DFT results

(100)-oriented orthorhombic Ba2O surface (space group Ibam, no. 72)
functional: r2SCAN+rVV10
surface energy γ: 0.28 J/m^2

BiHf7Si7BO32 (space group Pmm2), (100) surface
functional: r2SCAN+rVV10
remark: may be polar
surface energy γ: 1.32 J/m^2

LaCuO2 (space group P21/m), (101) surface
functional: r2SCAN+U+rVV10
remark: perhaps lowered by a distortion
surface energy γ: 0.36 J/m^2

(11-23)-oriented hexagonal Ni6GeP2 surface (space group P-62c, no. 190), nonmagnetic calculation
functional: DFT-r2SCAN
surface energy γ: 1.37 J/m^2